Computed values

| crystal | case | method | remark | band centre of the lowest spin-majority Ti d band within the conduction band, measured from the valence band maximum [eV] | bottom of the lowest-lying majority-spin titanium d band in the conduction band above the valence-band edge [eV] | E$_{top}$ − E$_{VBM}$ of the lowest majority-spin Ti d resonance in the conduction band [eV] | occupancy f of the lowest Ti-d level in the CB (majority spin) [%] | share on Ti of the lowest majority-spin Ti d level in the conduction band [%] |
|---|---|---|---|---|---|---|---|---|
| α-Ga2O3 (R-3c) with Ti on 1.56% of the Ga sites (6.5×10²⁰ cm⁻³) | periodic array of neutral dopants, at the undoped r2SCAN lattice, site symmetry 1, no spin-orbit coupling | r2SCAN meta-GGA | not checked against measurements; another form is close in energy, and other methods may prefer it; dopant states pin the Fermi level, so the carrier count is an estimate | 3.80 | 3.80 | 3.80 | 100 | 87 |